YSF (P63/mmc) / HSE06 / electronic permittivity 4.17 / refractive index 2.04 / birefringence 0.007 / reflectance below the gap 0.117 / electronic polarisability 7.27 Å³ per formula unit
BiSbF₈ (P2₁/m) / r2SCAN and r2SCAN+rVV10 / electronic permittivity 2.50 / ionic permittivity 7.86 / refractive index 1.58 / birefringence 0.077 / reflectance below the gap 0.051 / electronic polarisability 11.4 Å³ per formula unit